Q: What does r2SCAN+rVV10 give for La2ZnRhSe6 (space group P1)?
A: The volume is 23.6 Å³/atom.